{"formula": "C15 RbBi2", "xc": "DFT-r2SCAN", "remark": "doubtful: it includes the strain energy of another functional's geometry", "heat of formation [eV atom⁻¹]": -0.33}